Computed values

Crystal  Symmetry  Case  Theory  Remark  Result
single Ga atom on suspended 1H-MoS₂ monolayer with three S-column vacancies surrounding a single ring  -  -  rev-vdW-DF2 on r2SCAN+rVV10 geometries  not checked against measurements; leaving the opening costs more  barrier to pass through the sheet from where it lands 1.11 eV; barrier to pass through the sheet from its deepest site 0.98 eV
zinc-blende ZnS  -  complex formed by a S vacancy and a S vacancy, charge +2, atom: Zn with 3 S at 2.23 to 2.26 Å, 2.9 Å from the defect  PBEsol ΔSCF on r2SCAN geometries  such values missed their lab check, which had only other elements  core-level Zn 2p binding-energy shift (relative to the perfect crystal) 1.32 eV
amorphous In-Ga-Zn-O (In:Ga:Zn = 4:1:1)  -  Zn atom (bonded to 5 O; 2.45 Å from the defect) at interstitial H (charge -1; as a hydroxyl; nearest metals Zn at 2.5 Å, In at 2.5 Å, In at 2.7 Å, In at 2.8 Å and In at 3.0 Å)  r2SCAN meta-GGA  such values missed their lab check; a learned potential made the glass; metals trap two of the electrons, and in HSE06 such forms are almost never as stable as charge +1; includes a lasting rearrangement of the glass  quadrupole coupling C_Q of ⁶⁷Zn 18.2 MHz; field-gradient asymmetry η 0.49
Ru (ruthenium)  No. 194  tungsten atoms randomly occupying ruthenium lattice sites, c = 12.0/100 per lattice site  DFT (PBEsol)  -  density 13.6 g/cm³; volume change from the perfect crystal with as many sites (uncertain by 0.5 points or more) 2.0 %
Sb at the Σ13 (510) symmetric tilt grain boundary about [001] in bcc Mo  -  one impurity atom per 0.76 nm²  r2SCAN meta-GGA  not checked against measurements  free-surface segregation energy from a substitutional site in bulk Mo (negative if bound) (solute at its most stable site on either fracture surface) -3.52 eV
amorphous In-Ga-Zn oxide (In:Ga:Zn = 3:2:1)  -  In atom (bonded to 6 O at 2.08 to 2.53 Å), defect-free, quenched sample 7  r2SCAN with semicore states  such values missed their lab check, which had only other elements; a learned potential made the glass  quadrupole coupling C_Q of ¹¹⁵In 250 MHz
amorphous InGaZnO₄ slab, bare before 6.0 HCl per nm² were added  -  recoil ejection of GaCl from the surface, kick along the outward normal to the group GaCl as a whole with ligands that it shared with its neighbours, which has 4 Ga-O and 1 Cl-Zn bonds to the surface and whose Ga lies 3.52 Å below the highest atom, 1.16 nm² cell at 0 K, one trajectory after a recoil of 14.28 eV, the departing fragment being the kicked atoms with any ligands that hung on them, less any that have broken away  r2SCAN molecular dynamics  may be off, as the trajectory didn't conserve energy well; a learned potential made the glass  kinetic energy of the departing fragment along the normal (at 106.3 fs) 2.26 eV; kinetic energy of the departing fragment along the normal (at 133.3 fs) 1.49 eV; kinetic energy of the departing fragment along the normal (at 167.8 fs) 1.19 eV; kinetic energy of the departing fragment along the normal (at 202.3 fs) 0.86 eV; kinetic energy of the departing fragment along the normal (at 248.8 fs) 0.24 eV
the reaction CH* → C* + H* on Rh(211) precovered with 5.6 C per nm²  -  1.07 nm² cell  rev-vdW-DF2  the layer has a lower arrangement that the search missed; the surface itself rearranges; counts from the reactant's rearranged layer  C-H distance in the transition state (breaking bond) 1.59 Å; magnitude of the transition state's imaginary frequency (rigid slab) 860 cm-1; net Bader charge on the adsorbate in the transition state -0.33 e; zero-point correction to the forward barrier -0.13 eV
α-Al2O3  R-3c  Mo on Al's site, charge -1, spin 1, about C3 symmetry, nucleus: Al with 6 O at 1.80 to 1.99 Å, 3.49 Å from the atom with the most spin, mean of 3 alike  PBEsol on HSE06 geometries  the isotropic part lacks core polarization  isotropic ²⁷Al hyperfine coupling a 11.0 MHz; axial ²⁷Al hyperfine coupling b (A∥ = a + 2b) 0.77 MHz
a free-standing (101) film of 6 cation layers cut from anatase (I41/amd) TiO2  -  2×1 cell, bare, doped with 1 La for Ti and 1 interstitial H per 39 Å² cell, dopants in the middle layers  PBEsol on r2SCAN+rVV10 geometries  not checked against measurements  solution energy (taking up hexagonal La2O3 and H2O and giving off rutile TiO2) 1.238 eV per La; magnitude of the change on doping in the vacuum-level step 0.09 eV
zinc-blende SiGe  -  complex formed by a Si vacancy and substitutional B on the Ge site, an ordered alloy, charge 0, C3v symmetry, local vibrational mode: the 3rd highest of 3, 2-fold degenerate, in a phonon gap  r2SCAN meta-GGA  may depend on the cell's size and k-points  share of the mode's kinetic energy (on a Si 2.03 Å from the defect's B, the highest in share of 3 such) 0.16; share of the mode's kinetic energy (on a Si 2.03 Å from the defect's B, the 2nd highest in share of 3 such) 0.16; share of the mode's kinetic energy (on a Si 2.03 Å from the defect's B, the 3rd highest in share of 3 such) 0.15; share of the mode's kinetic energy (on the defect's B) 0.11; share of the mode's kinetic energy (on a nearby Ge, the highest in share of 6 such) 0.04; share of the mode's kinetic energy (on a nearby Ge, the 2nd highest in share of 6 such) 0.04
Ga₃AlP₄  No. 215  substitutional I on the P site, ordered phase of the alloy  r2SCAN meta-GGA  -  distance from the I atom to its nearest neighbour, Al (charge +2) 2.72 Å; displacement of the I atom from the lattice site (charge +2) 0.02 Å; distance from the I atom to its nearest neighbour, Al (charge 0) 2.66 Å; displacement of the I atom from the lattice site (charge 0) 0.06 Å
adlayer of tmeda on Al-terminated NiAl(100)  -  1.49 nm² cell, tmeda: tetramethylethylenediamine  optB88-vdW//rev-vdW-DF2  not checked against measurements; lies above a mixture of thinner and denser layers in rev-vdW-DF2  mean adsorption energy per adsorbate (negative if bound) (2.0 per nm²) -1.39 eV
amorphous In-Ga-Zn-O (In:Ga:Zn = 2:1:1)  -  In atom (bonded to 6 O; to 5 O without the defect; 3.94 Å from the defect) at an O vacancy with one H 2.6 Å away (charge -1; as H on metal; the missing O was bonded to 1 In, 1 Ga and 2 Zn; the metals nearest to the vacant site are Ga at 1.6 Å, In at 1.7 Å, Zn at 2.2 Å, Zn at 2.3 Å and Zn at 3.6 Å)  r2SCAN meta-GGA  such values missed their lab check, which had only other elements; a learned potential made the glass; metals trap two of the electrons, and in HSE06 such forms are almost never as stable as charge +1  quadrupole coupling C_Q of ¹¹⁵In -279 MHz; field-gradient asymmetry η 0.67
reaction Al(CH₃)₂* → Al(CH₃)* + CH₃* on Al/Cu-terminated θ-CuAl₂(101)  -  -  harmonic transition-state theory on optB88-vdW//rev-vdW-DF2  the same calculation in rev-vdW-DF2 missed its lab check on barriers  log10 of the forward rate constant in s⁻¹ (200 °C) 5.5; log10 of the forward rate constant in s⁻¹ (300 °C) 6.6; log10 of the forward rate constant in s⁻¹ (400 °C) 7.3; log10 of the backward rate constant in s⁻¹ (300 °C, per site at unit coverages) 7.3
solid Zn2(C17H32N3)2(Et)2 (C17H32N3 has SMILES CCN(CC)C(=NC1CCCCC1)[N-]C1CCCCC1)  -  molecular crystal, space group P-1  rev-vdW-DF2  -  mean Zn-N bond length 2.007 Å; mean Zn-C bond length 1.983 Å; shortest intermolecular H-H contact 2.06 Å; shortest intermolecular C-H contact 2.67 Å; shortest intermolecular C-C contact 3.62 Å